Calculated properties

Within r2SCAN+rVV10, a Hf substitutional on In (Hf_{In}) in In₃AlAs₄ in P-43m (an ordered alloy) is found to have a nearest-neighbor Hf-As distance (charge state +1) of 2.59 Å and a Hf dopant offset from the lattice site at q = +1 of 0.01 Å.
Within r²SCAN, a Hf substitutional on Al (Hf_{Al}) in CuAu-I GaAlAs₂ (an ordered alloy) is found to have a nearest-neighbor Hf-As distance (charge state 0) of 2.57 Å and a Hf dopant offset from the lattice site at q = 0 of 0.05 Å.